{"formula": "hexagonal InZr5", "sg": "P-62m, no. 189", "xc": "DFT (PBEsol)", "heat of formation [eV per atom]": -0.1}
{"formula": "monoclinic Al4GeO8", "sg": "C2/m, no. 12", "xc": "r2SCAN meta-GGA", "lattice constant a [Å]": 11.73, "lattice constant b [Å]": 2.911, "c-axis length [Å]": 9.145, "ρ_calc [g/cm^3]": 3.989, "avg. NN distance rNN [Å]": 1.793, "conventional unit cell angle β [°]": 124.6, "expt.": "Al4GeO8 (phase not stated): density = 3.63 g/cm³"}
{"formula": "orthorhombic AuCo2Fe2Ti", "sg": "Imm2, no. 44", "case": "(001)-plane biaxial strain: +2%", "xc": "CHGNet 0.3.0 (machine-learned potential)", "lowest optical-branch frequency at the BZ center (negative for an imaginary mode) [1/cm]": -47.63}
{"formula": "orthorhombic LiAgTe", "sg": "Pnma, no. 62", "xc": "DFT (PBEsol)", "cell volume per atom [Å^3/atom]": 21}
{"formula": "CoNiCuAl2", "sg": "P3m1", "case": "+3% shear strain between [0001] and [1-100]", "xc": "r2SCAN meta-GGA", "avg. NN distance rNN [Å]": 2.375, "shortest bond length from Ni to its first coordination sphere [Å]": 2.316, "longest Ni–X distance (X = first-shell neighbor) [Å]": 2.631}
{"formula": "monoclinic NaSbSe3", "sg": "C2/m, no. 12", "xc": "HSE06 hybrid DFT", "theoretical energy gap [eV]": 1.8}
{"formula": "tetragonal In3Ti", "sg": "I4/mmm, no. 139", "xc": "DFT (PBEsol)", "lowest optical-branch frequency at the BZ center (negative for an imaginary mode) [1/cm]": 82.85}
{"formula": "hexagonal Tl3PO4", "sg": "P6_3, no. 173", "xc": "MACE-MPA-0 (machine-learned potential)", "heat of formation [eV per atom]": -1.7}
{"formula": "tetragonal CdZnCuMgSe4", "sg": "I-4, no. 82", "case": "pressurized to 4 GPa", "xc": "r2SCAN+D4", "electronic DOS in a window of about ±0.2 eV centered on the Fermi energy [states/eV per atom]": 0.613}
{"formula": "tetragonal Ru2Nb3Ta3", "sg": "I4mm, no. 107", "xc": "HISS", "electronic DOS in a window of about ±0.4 eV centered on the Fermi energy [states/eV per atom]": 0.370, "mixing enthalpy with respect to P4/mmm Ta3Ru and P4/mmm Nb3Ru [meV atom⁻¹]": 14.08}
{"formula": "trigonal Al3AsSb2", "sg": "P3m1, no. 156", "xc": "DFT-LDA", "cell volume per atom [Å^3/atom]": 26}
{"formula": "NbIr", "sg": "P4/mmm", "xc": "N12", "electronic DOS in a window of about ±0.2 eV centered on the Fermi energy [states/eV per atom]": 0.820, "mean carrier speed at the Fermi energy [10⁵ m/s]": 6.083}
{"formula": "orthorhombic Na2GeBr3Cl", "sg": "Amm2, no. 38", "xc": "DFT (PBEsol)", "mean clamped-ion dielectric constant": 3.577, "direction-averaged n(0)": 1.891}
{"formula": "triclinic TlTeH", "sg": "P-1, no. 2", "case": "(100)-plane biaxial strain: +1.6%", "xc": "DFT-LDA", "remark": "doubtful: the result may have an error that comes from the set-up or the analysis", "lowest optical-branch frequency at the BZ center (negative for an imaginary mode) [1/cm]": -179.6}
{"formula": "3R-TaSe2", "sg": "R3m, no. 160", "case": "pressurized to 2 GPa", "xc": "r2SCAN+D3(BJ)", "lowest optical-branch frequency at the BZ center (negative for an imaginary mode) [1/cm]": 144.5}
{"formula": "tetragonal GaPd2ZnSr", "sg": "I-4m2, no. 119", "xc": "r2SCAN meta-GGA", "heat of formation [eV per atom]": -0.6}
{"formula": "trigonal Ga2In4As3Sb3", "sg": "P3m1, no. 156", "case": "+1% uniaxial deformation along [1-100]", "xc": "HISS", "ΔE vs. the undeformed cell [meV atom⁻¹]": 0.328, "uniaxial stress σ (positive in tension) [GPa]": 0.631}
{"formula": "monoclinic AuInI2", "sg": "C2/m, no. 12", "case": "+0.5% uniaxial deformation along [100]", "xc": "r2SCAN meta-GGA", "lattice constant a [Å]": 10.70, "lattice constant b [Å]": 6.164, "c-axis length [Å]": 5.872, "ρ_calc [g/cm^3]": 5.831, "avg. NN distance rNN [Å]": 2.683, "shortest bond length from Au to its first coordination sphere [Å]": 2.599}
{"formula": "hexagonal In2Sb", "sg": "P6_3/mmc, no. 194", "xc": "rev-vdW-DF2", "theoretical energy gap [eV]": 0.0}
{"formula": "monoclinic TiHfSe4", "sg": "P2_1, no. 4", "xc": "rVV10", "remark": "doubtful: it includes the strain energy of another functional's geometry", "mixing enthalpy with respect to P21/c HfSe2 and P21/c TiSe2 [meV atom⁻¹]": 10.78}
{"formula": "orthorhombic Al4Sn3InLa2", "sg": "Amm2, no. 38", "case": "constrained to the La2InGa3Al4 lattice", "xc": "r2SCAN meta-GGA", "remark": "without LO-TO splitting", "maximum zone-center phonon frequency (no LO-TO splitting) [1/cm]": 369}
{"formula": "orthorhombic InMn2Hf3", "sg": "Cmmm, no. 65", "case": "constrained to the Hf3Ti2In lattice", "xc": "HSE06 hybrid DFT", "lowest optical-branch frequency at the BZ center (negative for an imaginary mode) [1/cm]": 88.74}
{"formula": "hexagonal Pt", "sg": "P6_3/mmc, no. 194", "xc": "rSCAN", "electronic DOS in a window of about ±0.2 eV centered on the Fermi energy [states/eV per atom]": 1.657, "mean carrier speed at the Fermi energy [10⁵ m/s]": 3.576}
{"formula": "trigonal PbGe5", "sg": "P3m1, no. 156", "xc": "DFT-LDA", "bulk elastic modulus [GPa]": 61}